Tl2PbI3Cl in Cm by MVS (remark: doubtful) => directionally averaged hole effective mass (harmonic mean) 1.258 m_0